| Crystal | System | Functional | Remark | Mean number of cations bound to N | Average bond length around nitrogen [angstrom] | Average atoms-in-molecules (AIM) charge on nitrogen [e] | Shortest distance from O vacancy to N [Å] | Smallest nitrogen–nitrogen spacing [angstrom] | Mean bond-vector change far from the dopant atoms [angstrom] |
|---|---|---|---|---|---|---|---|---|---|
| freestanding (010)-oriented HfO2 thin film 6 cation layers thick, cut from the ferroelectric orthorhombic Pca2_1 phase | polar axis c, 2×1 cell, bare, doped with 2 N for O and 1 O vacancy per 53 Å² cell, dopants in the outermost cation layer at the face with the higher vacuum level before doping | r2SCAN+rVV10 | not checked against measurements | 4 | 2.145 | -1.74 | 1.93 | 5.43 | 0.03 |